DFT results

compound, symmetry, system, functional, remark, result
Mg4TlPb3, Im-3m, -, r²SCAN, -, magnetic moment 0.00 μB/atom
(111) Sn₃As₃P surface, "I2₁3, No. 199", -, r²SCAN, may be polar, surface energy 0.61 J/m2
Cs₂NiTe₂ (cesium nickel telluride), "Pnnm, No. 58", -, r²SCAN+rVV10, -, volume 37.3 Å³/atom
TlAgBi₂Se₄ (thallium silver bismuth selenide), "R-3m, No. 166", -, r²SCAN+rVV10, -, volume 26.9 Å³/atom
Sc-Zr compound ScZr₂, "P6₃/mmc, No. 194", -, r²SCAN, the magnetic order is undecided, magnetic moment 0.05 μB/atom
GeSi, "R-3m, No. 166", -, r²SCAN, -, formation energy 0.01 eV/atom
CuTa2O6, P21/c, -, "HSE06, on the structure from r²SCAN+U, of the electrons alone, at long wavelengths", -, refractive index 2.209; birefringence 0.119
TaReB (tantalum rhenium boride), "Pmma, No. 51", -, r²SCAN, -, bulk modulus 330 GPa
BaPd₅Sb₄ (barium palladium antimonide), "I-4, No. 82", element: Ba, "r²SCAN, harmonic", -, root-mean-square displacement of Ba along one axis at 298 K by r2SCAN 0.157 Å
NiB₄O₇, "Cmcm, No. 63", temperature: 300, r²SCAN+U, without scattering by spins, lattice thermal conductivity in its best direction at 300 K by the Boltzmann equation in r2SCAN+U 38.88 W/(m K); mean lattice thermal conductivity with one isotope of each element at 300 K by the Boltzmann equation in r2SCAN+U 37.86 W/(m K); lattice thermal conductivity along a at 300 K by the Boltzmann equation in r2SCAN+U 33.42 W/(m K); lattice thermal conductivity along b at 300 K by the Boltzmann equation in r2SCAN+U 37.62 W/(m K); lattice thermal conductivity along c at 300 K by the Boltzmann equation in r2SCAN+U 38.88 W/(m K)
(001) PmCu₂BS₄ surface, "I-42m, No. 121", -, r²SCAN, -, surface energy 0.63 J/m2
BaNi₃O₆ (barium nickel oxide), "C2/m, No. 12", -, HSE, -, calculated least direct gap 2.11 eV
Ca2Ru2O7, P21, -, r²SCAN, -, formation energy -1.97 eV/atom
Al₄Rh₂O₉ (aluminum rhodium oxide), "P6₃/mcm, No. 193", -, HSE, -, formation energy -2.38 eV/atom
LiMgGa10O16, C2221, -, r²SCAN, -, density 5.74 g/cm³; energy above competing phases 44 meV/atom; cohesive energy 4.88 eV/atom; states at Fermi level 0.04 per eV per atom
LiAlC (lithium aluminum carbide), "P6₃mc, No. 186", -, HSE06+D3, -, formation energy -0.14 eV/atom